Simulation summary

HSE predicts that a defect pair of a chlorine dopant on a carbon site and a nitrogen interstitial (Cl_C–N_i) in 4H-silicon carbide (P63mc) (4H polytype, charge -1, spin 1/2, on the hexagonal site of C, about Cs symmetry, nucleus: Cl with 3 Si at 1.94 to 2.41 Å and 1 N at 2.16 Å, part of the defect, 1.94 Å from the atom with the most spin) (remark: the isotropic part lacks core polarization; in a test radical the isotropic part was over 25% off the all-electron value) has a chlorine-35 hyperfine interaction principal value closest to zero of 20.6 MHz, an intermediate-magnitude principal value of the ³⁵Cl hyperfine tensor of 20.8 MHz and a ³⁵Cl A-tensor eigenvalue with the largest absolute value of 29.7 MHz.